Crystal, Symmetry, Case, Functional, Magnetic energy difference E_disordered − E_ordered [meV per spin], Retention of local moment size upon spin disordering [%], Pressure change ΔP induced by magnetic disorder [GPa]
GdTi4Fe5, P4/mmm, transition: Curie, r²SCAN, 88, 94, -1.4